DFT results

a-InGaZnO4 at a low density of 5.53 g/cm³, O atom (bonded to 2 In and 1 Ga; 3.07 Å from the defect) at an O vacancy holding one H (charge +1; as H on metal; the missing O was bonded to 2 In and 1 Ga; nearest metals In at 2.1 Å, In at 2.2 Å, Ga at 2.9 Å, Zn at 3.8 Å and Zn at 4.1 Å) by HSE06 on r2SCAN geometries (remark: such values missed their lab check; a learned potential made the glass) -> ¹⁷O quadrupolar coupling constant C_Q 5.39 MHz